{"formula": "reaction Ru(C6H6)(chd)* + O* → Ru(C6H6)* + cyclo[CH(O)CH2CH2CHCHCH]* on Ru(10-15) precovered with 5.9 O per nm²", "case": "1.69 nm² cell, chd: 1,3-cyclohexadiene", "xc": "rev-vdW-DF2", "remark": "the barrier may be far too high, as the path may not begin at the reactant's lowest pose; the layer rearranges into a higher form than its reference, and a lower one may exist; the search may have missed a lower arrangement of the layer; the barrier may be too low, as DFT didn't follow the whole path; a lower path may have been missed; DFT didn't follow the whole path", "TS Ru···C distance (bond cleavage) [Å]": 2.74, "transition-state C–O distance for the bond being formed [Å]": 1.47, "rigid-slab imaginary frequency at the first-order saddle point, given as a positive number [1/cm]": 42, "net charge on the adsorbate at the saddle point (Bader partitioning) [e]": -0.56, "ΔZPE‡ (forward) [eV]": 0.06}